When a substitutional hydrogen impurity at the oxygen site (site 4 of 8) in SiO₂ in C2/m, no. 12 (1-in-24 replacement) is calculated with vdW-DF2, the cell spin magnetic moment is 1 μ_B and the largest atomic spin magnetic moment is 0.188 μ_B.
When tungsten indium oxide (WInO₄) in C2/m, no. 12 is calculated with PBEsol, the heat of formation is -1.92 eV per atom.
When the (100) intermetallic TiCo₂Al surface in Imm2, no. 44 (4.6 Å thin film) is calculated with PBEsol+DMFT, the largest paramagnetic-state d-shell local moment at long times is 0.771 μ_B, the largest equal-time local magnetic moment of any d shell is 1.652 μ_B and the quasi-particle mass in units of the bare band mass is 2.180.
We ran LDA on a neutral Se-on-Sn antisite (site 1 of 4) in ZrSn4S2Se8 in P3m1 (45-atom cell, from the pure elements) (remark: doubtful: it includes the strain energy of another functional's geometry) and found that its E_form is 1.57 eV.
When the (100) surface plane of sodium lithium zinc oxide (NaLiZnO₂) in C2/m, no. 12 (21.1 Å thin film) is calculated with r²SCAN, the E_vac − E_CBM is 1.91 eV.
When Rb₃TaS₂Se₂ in Fmm2, no. 42 is calculated with LDA, the mean atomic volume is 31.3 Å³/atom.
When Al₂BP₃ in Imm2, no. 44 is calculated with SevenNet-0+D3(BJ) (machine-learned potential), the mean atomic volume is 17.0 Å³/atom.
We ran HSE06 on a (110)-oriented film of copper antimonide (Cu₈Sb) (thickness of about 11 Å, with substitution of the outermost Cu by Au) and found that its calculated band gap is 0.00 eV.